First-principles data

crystal	symmetry	system	theory	remark	electron work function [eV]
(110) tetragonal LaNiSi surface	I4₁md	4.4-Å-thick slab	DFT (r2SCAN)	-	2.92
(010) orthorhombic YVSi₂ surface	Pmc2₁	10.7-Å-thick slab	DFT (PBE)	-	3.16
(110) tetragonal V₂ZnAl surface	P4/mmm	3.7-Å-thick slab	DFT (PBEsol)	-	3.98
tetragonal CuSnO₂	P4mm	atomically thin sheet, 1L nanosheet	rev-vdW-DF2	doubtful	5.33
hexagonal WPI	P6₃mc	atomically thin sheet, 1L nanosheet	r2SCAN+rVV10	-	3.04
(110) orthorhombic Co₂PdNi surface	Pmmm	6.2-Å-thick slab	DFT (PBEsol)	-	5.12
(11-20) rhombohedral ZrTi₂NbN₄ surface	R3m	7.7-Å-thick slab	DFT (PBE)	-	3.09
InS (indium monosulfide)	-	Ge_In defect in a sheet, Ge doping level: 25%	DFT-LDA	doubtful	4.55
Pt₂Rh	-	(0001)-oriented film, around 14 Å thick, {111} surface in the parent cubic setting, substitutional Ir on the outermost Pt sites	DFT (PBE)	-	5.51
Cu (copper)	-	(001)-oriented film, approx. thickness 14 Å, Pd instead of the outermost Cu	DFT (PBEsol)	-	5.27
BaCo2As2	I4/mmm	(101) surface, 7.3 Å film	DFT (PBE)	-	3.75
NiAl (nickel monoaluminide)	-	(110)-oriented film, approx. thickness 14 Å, Fe instead of the outermost Al	vdW-DF-C09	-	4.51